NiSnSb2S6 (R3) | r²SCAN+rVV10 | maximum magnetic moment on an individual atom 1.32 μ_B | magnetization 0.00 T | energy by which FM order is favored over the best competing order -36 meV per magnetic atom